We ran HISS on interstitial H near the a-Al2O3/a-In3GaZn2O8 interface (d = 3.2 Å from interface 1 into a-Al2O3, bonding: 1 O (q = +1), 3 Al (q = -1)) (remark: one site in one model; shallow levels aren't counted) and found that its Fermi-level-independent charge state in the band gap of amorphous In3GaZn2O8 is 1 e.
We ran r2SCAN meta-GGA on oxygen vacancy near the a-HfO2/a-In3GaZn2O8 interface (depth in a-HfO2 = 2.0 Å, relative to interface 1) (remark: one site in one model; shallow levels aren't counted; a lower structure may be missing) and found that its Fermi-level-independent charge state in the band gap of amorphous In3GaZn2O8 is 2 e.